Calculated properties

MgCdZn$_2$Te$_4$ (R3m) was studied in PET-OMat-S (machine-learned potential), where its Hill-averaged shear modulus G$_H$ equals 15.51 GPa, its Hill-averaged Young's modulus equals 40.82 GPa, its C$_{11}$ equals 59.88 GPa, its C$_{12}$ equals 25.94 GPa, its C$_{13}$ equals 22.73 GPa and its C$_{33}$ equals 70.56 GPa.